| compound | symmetry | system | method | electron affinity χ [eV] |
|---|---|---|---|---|
| LaCrS₃ (lanthanum chromium sulfide) | Pnma, No. 62 | (001) surface, outermost layer S, subsurface La, from the bulk band edges | HSE06 hybrid DFT | 3.95 |
| soda niter (NaNO₃) | - | (10-11) surface, outermost layer a half layer of NaO₂, subsurface NO, from the bulk band edges | HSE06 hybrid DFT | 2.52 |
| alpha-La₂S₃ (201) | - | outermost layer La (out of LaS), subsurface a half layer of S, S (out of LaS), S, La (out of LaS), S, a half layer of S, S (out of LaS) and 4 La, from the bulk band edges | r²SCAN+rVV10 | 3.94 |
| ZnGaAlO₄ (zinc gallium aluminum oxide) | Imma, No. 74 | (100) surface, outermost layer a half layer of O, subsurface a half layer of Al, a half layer of O and ZnGaO₂, from the bulk band edges | HSE06 hybrid DFT | 3.40 |